Computed values

compound	space group	theory	result
Li4Mn(BO3)2	Pnnm	r2SCAN+U	formation enthalpy -2.45 eV per atom
Mg2Pt2Zn3	C2/m, No. 12	DFT-r2SCAN	interband part of Im ε(ω) at a photon energy of 0.5 eV 83; interband part of Im ε(ω) at a photon energy of 0.75 eV 53; interband part of Im ε(ω) at a photon energy of 1 eV 37; interband part of Im ε(ω) at a photon energy of 1.25 eV 23; interband part of Im ε(ω) at a photon energy of 1.5 eV 15; interband part of Im ε(ω) at a photon energy of 2 eV 9.0